formula	space group	case	method	remark	result
the gas-phase dissociative ionization e⁻ + AuMe(CNMe) → AuMe⁺ + CNMe + 2 e⁻	-	CNMe: methyl isocyanide	PBE0-D3(BJ)//ωB97X-D3(BJ)	not checked against measurements	0 K thermochemical threshold energy 11.26 eV
gaseous Ti(OH)⁻	-	triplet, anion of: hydroxotitanium	B2GP-PLYP-D3(BJ)//ωB97X-D3(BJ)	the singlet is spin-contaminated, so the true gap is probably about twice this	singlet energy relative to the triplet (without ZPE) 0.45 eV
excess Cu atom in non-crystalline InGaZnO₄	-	charge +2, Fermi level at mid-gap, mean over cells' lowest sites	PBEsol on r2SCAN geometries	not checked against measurements; a learned potential made the glass	solution energy relative to bulk Cu -0.71 eV; solution energy referenced to the isolated Cu atom -4.79 eV
amorphous InGaZnO_x (In/Ga/Zn molar ratio 2/1/2)	-	Zn atom (bonded to 5 O at 1.95 to 2.31 Å), defect-free, quenched sample 2	r²SCAN	such values missed their lab check; a learned potential made the glass	⁶⁷Zn quadrupole coupling constant (C_Q) -19.9 MHz; asymmetry parameter of the nuclear quadrupole interaction 0.34
amorphous Al₂O₃ (7.2 F nm⁻²)	-	reaction AlI* + F* + SiI4(g) → AlI2* + SiFI3(g) at a top Al atom (originally bonded to 2 O and 2 F), 1.11 nm² cell	ωB97M-V//r2SCAN+rVV10	not checked against measurements; a state may be metastable; one patch of a glass that a learned potential made; the surface is metastable, as it has a lower form	ΔE of ligand uptake -0.11 eV
gas-phase dissociation PH2(NMe2) → PH(NMe2) + H	-	-	r2SCAN-D4//ωB97X-D3(BJ)	not checked against measurements	bond cleavage energy at 0 K 2.97 eV
defect complex V_O + 2 H near the heterointerface of an amorphous Al₂O₃ film on amorphous InGa₃Zn₂O₈	-	0.4 Å into the amorphous Al2O3 from interface 2	HISS	one site in one model; shallow levels aren't counted; the passivant doesn't stay bonded at the defect; includes a wider rearrangement of the stack	thermodynamically stable charge state with EF at the valence band maximum of amorphous InGa₃Zn₂O₈ 4 e; stable defect charge for the Fermi level at the bottom of the conduction band of amorphous InGa₃Zn₂O₈ 2 e
reaction [FeF(H₂O)₅]⁺ + F⁻ ⇌ [FeF₂(H₂O)₄] + H₂O in aqueous solution	-	-	PBE0-D3(BJ)/SMD//B3LYP-D4 with no outer waters	the same calculation in ωB97M-V/SMD missed its lab check; the method's mean absolute error on like measurements is 8.8 log units	log₁₀ K_bind (25 °C) 12.6
isolated neutral Sc–Bi atom pair	-	lowest electronic state found	scalar-relativistic r2SCAN	-	energy difference ΔE between the second-lowest and lowest electronic configurations found at a separation of 0.45 Å 0.77 eV; energy difference ΔE between the second-lowest and lowest electronic configurations found at a separation of 0.5 Å 0.36 eV; energy difference ΔE between the second-lowest and lowest electronic configurations found at a separation of 0.8 Å 0.10 eV; energy difference ΔE between the second-lowest and lowest electronic configurations found at a separation of 0.9 Å 0.65 eV; energy difference ΔE between the second-lowest and lowest electronic configurations found at a separation of 1 Å 0.92 eV; energy difference ΔE between the second-lowest and lowest electronic configurations found at a separation of 1.1 Å 0.88 eV
hydrogen-free silicon oxycarbide glass with 9 atomic percent carbon (simulated as Si₄₂C₁₀O₆₄)	-	one CH4 molecule, at one cell's lowest site, centred 3.15 Å from the nearest atom of the undisturbed glass, closest contact H to O 2.77 Å	r2SCAN on r2SCAN+rVV10 geometries	not checked against measurements; the glass is a bond-switching model	solution energy E_sol (gas-phase reference, negative = bound) -0.10 eV
reaction CH3* → CH2* + H* on Al-terminated RuAl(100) precovered with 7.4 CH3 per nm²	-	1.07 nm² cell	rev-vdW-DF2	this method missed its lab check on clean surfaces' barriers	Ea,rev (from separately adsorbed products) 1.10 eV; change in transition-state energy from the clean surface, with both energies relative to the gas 0.43 eV
tetragonal Pt₃Al	P4/mbm	r2SCAN structure	r2SCAN + Boltzmann transport with a constant mean free path	not checked against measurements	three-axis average of the transverse orbital MR at a field-mean free path product of 100 T nm 2.9 %; three-axis average of the transverse orbital MR at a field-mean free path product of 1000 T nm 58 %; longitudinal orbital MR ratio [ρ(B) − ρ(0)]/ρ(0) at Bℓ = 100 T nm, three-axis mean 1.5 %; longitudinal orbital MR ratio [ρ(B) − ρ(0)]/ρ(0) at Bℓ = 1000 T nm, three-axis mean 23 %
noncrystalline SiO₂ surface with 4.1 OH per 100 Å²	-	etch step (*O)Si(OH)3 + H2O(g) + H2O(g) → *OH + H2O(g) + Si(OH)4(g) (H2O breaking the last Si-O back bond, with a second H2O as the proton's relay; once the site has reacted with 2 H2O), at the Si that starts bonded to O at 1.61, O at 1.61, O at 1.63 and O at 1.65 Å, whose 1.63 Å bond breaks, 1.45 nm² cell	RPBE//r2SCAN+rVV10	r2SCAN+rVV10 missed its lab check on barriers; a higher saddle may lie on the way; one patch of a glass that a learned potential made; one site of one small amorphous model; the surface is metastable, as it has a lower form	energy barrier from the adsorbed reactants to the transition state 1.92 eV; transition-state energy relative to the separated reactants 1.53 eV; backward barrier from the surface-bound products 1.82 eV; overall activation energy (maximum energy rise from any state to any later state, desorption included) 1.92 eV
gaseous BBr3(PMe3)	-	name: tribromo(trimethylphosphine)boron	ωB97M-V//ωB97X-D3(BJ)	-	Br 4p component of the MO emptied upon vertical ionization 100 %; rms radius of the hole orbital for vertical ionization 2.3 Å
Cl-terminated Si(111) with one Cl per top-layer Si atom	-	etch step (*Si)3SiCl + Cl2(g) → (*Si)2SiCl2 + *SiCl (Cl2 breaking the Si-Si back bond), 1.15 nm² cell	r2SCAN+rVV10	a ligand bridges two atoms, which the equation doesn't show	length of the new Si-Cl bond in the product (shorter of two) 2.16 Å; length of the new Si-Cl bond in the product (longer of two) 2.20 Å
short-circuited metal-ferroelectric-metal capacitor of P4mm BaTiO₃(001) with RuO₂-terminated SrRuO₃(001) as the metal	-	17 cation planes thick, ending in BaO, cubic perovskite SrRuO3 strained to fit the film, abrupt single-domain model, with La in place of all the outermost cations at its top interface, polarized away from the top interface, planes counted from the interface that the polarization points away from	r2SCAN+rVV10	not checked against measurements	g(EF) for cation layer 1 0.075 per eV per cation; g(EF) for cation layer 2 0.056 per eV per cation; g(EF) for cation layer 3 0.00094 per eV per cation; g(EF) for cation layer 4 0.0030 per eV per cation; g(EF) for cation layer 5 4.1e-05 per eV per cation; g(EF) for cation layer 6 0.00020 per eV per cation
hydroxylated monoclinic ZrO2(-111), with 4.5 bridging OH per nm²	-	reaction O-H* + Ru(EtCp)2 → O-Ru(EtCp)* + EtCpH (Ru(EtCp)2 = bis(ethylcyclopentadienyl)ruthenium) at a full inhibitor layer of aniline (bound by aniline + OH* → C6H6N* + H2O; 2.3 per nm²), less one molecule per cell,, 1.33 nm² cell, gas at 10 Pa	transition-state theory on ωB97M-V//r2SCAN+rVV10	not checked against measurements; an unconfirmed saddle; the separated products may be too high; with estimated vibrations	log₁₀ of the net reaction rate per surface site (s⁻¹) at 150 °C, side reactions ignored -21.6; log₁₀ of the net reaction rate per surface site (s⁻¹) at 250 °C, side reactions ignored -17.0; log₁₀ of the net reaction rate per surface site (s⁻¹) at 350 °C, side reactions ignored -14.5
amorphous InGaZnO4	-	In atom (bonded to 6 O; 3.48 Å from the defect) at an O vacancy (charge 0; the missing O was bonded to 2 Ga and 1 Zn; nearest metals Ga at 1.4 Å, Ga at 1.5 Å, Zn at 2.8 Å, In at 2.9 Å and In at 3.4 Å)	r²SCAN	not checked against measurements; a learned potential made the glass; includes a lasting rearrangement of the glass; with the core hole its sign may differ	initial-state chemical shift of the In 1s binding energy from its mean in the defect-free film -0.01 eV; defect-induced initial-state shift in the In 1s binding energy of the same atom -0.11 eV
an isolated pair of neutral Y and I atoms	-	lowest electronic state found, head-on collision, by centre-of-mass energy	scalar-relativistic Hartree-Fock	not checked against measurements	closest-approach distance at 1 eV 2.190 Å; closest-approach distance at 3 eV 2.094 Å; closest-approach distance at 10 eV 1.893 Å; closest-approach distance at 30 eV 1.625 Å; closest-approach distance at 100 eV 1.274 Å; closest-approach distance at 300 eV 0.971 Å
Si₃₆O₇₅H₆ model of amorphous SiO₂ with a 1:6 OH-to-Si ratio	-	one CO2 molecule	r2SCAN on r2SCAN+rVV10 geometries	not checked against measurements; the glass is a bond-switching model	energy of solution at the energetically preferred site (w.r.t. the free gas, negative means bound, median of 5 model cells) -0.21 eV
Ru(101̄1) bearing a layer of Ru adatoms	-	0.93 nm² cell	optB88-vdW//rev-vdW-DF2	not checked against measurements	E_form per adsorbate (mean, 1.1 nm⁻², μ_Ru = bulk Ru) 0.75 eV; E_form per adsorbate (mean, 15.1 nm⁻², μ_Ru = bulk Ru) -0.02 eV
gaseous SiH3(OPh)	-	name: (phenoxy)silane	CCSD(T)//ωB97X-D3(BJ)	not checked against measurements; the ion is at best metastable	adiabatic EA -0.75 eV; vertical detachment energy (VDE) of the anion 1.30 eV
(001) face of bare monoclinic WO₃	-	ordered monolayer of the carboxylic acid C5H10O2 (R-COOH → RCOO* + H*, R = butyl, H* on a surface anion)	r2SCAN+rVV10 on rev-vdW-DF2 geometries	not checked against measurements; a small difference, which magnifies errors; at one density or more, protons moved, so the layer isn't quite the equation's product	reaction energy ΔEr per molecule inserted into the monolayer (from 1.84 to 3.69 molecules/nm², negative if downhill) -1.5 eV
PF₂* ⟶ PF* + F* at the Si-terminated (011) facet of IrSi (lattice constants b < a < c)	-	-	optB88-vdW//rev-vdW-DF2	not checked against measurements	ΔE of reaction with adsorbates at infinite separation -0.93 eV